DFT results

At the harmonic transition-state theory on r²SCAN+rVV10//rev-vdW-DF2 level, the reaction (MeCp)* + O* → cyclo[C(CH2)CHCHCHCH]* + OH* on Ru(0001) (remark: the same calculation in rev-vdW-DF2 missed its lab check on barriers) shows a log10 k_fwd (s⁻¹ per site, unit coverages) at 200 °C of -0.4, a log10 k_fwd (s⁻¹ per site, unit coverages) at 300 °C of 1.9, a log10 k_fwd (s⁻¹ per site, unit coverages) at 400 °C of 3.5 and a log10 of the reverse rate constant in s⁻¹ at 300 °C, per site at unit coverages of 3.3.
At the LAK ΔSCF on r²SCAN geometries level, a Ga atom (neighbours O at 1.81, 1.83, 1.83 and 1.87 Å; nearest metal Ga at 2.89 Å) in amorphous In-Ga-Zn-O (In:Ga:Zn = 1:4:1) (defect-free, quenched sample 1) (remark: not checked against measurements; a learned potential made the glass) shows a Ga 2p chemical shift in binding energy, referenced to the average of all Ga sites in the defect-free film of -0.06 eV.
At the HISS level, the F-for-O substitution in amorphous In-Zn oxide with 1 In to every 2 Zn (at an O site originally bonded to Zn at 1.95 Å, In at 2.15 Å, In at 2.23 Å, Zn at 2.46 Å, In at 2.48 Å) (remark: a learned potential made the glass; not checked against measurements; one site in one model) shows an energy change on filling the oxygen vacancy from ½F₂ (charge 0 before and +1 after, Fermi level at the conduction band edge, negative if favourable) of -5.14 eV and an energy change on filling the oxygen vacancy from ½F₂ (charge +2 before and +1 after, Fermi level at the conduction band edge, negative if favourable) of -3.87 eV.
According to r²SCAN+rVV10, a free-standing (001) slab of polar orthorhombic (Pca21) HfO₂ with 3 cation layers (polar axis c, with 1 × (OH⁻ added on the positive face and H⁺ added on the negative face) per 26 Å² cell) (remark: not checked against measurements) has an average Bader charge on the cations of cation plane 1, counting from the surface with positive polarization charge of 2.62 e, an average Bader charge on the cations of cation plane 2, counting from the surface with positive polarization charge of 2.66 e and an average Bader charge on the cations of cation plane 3, counting from the surface with positive polarization charge of 2.62 e.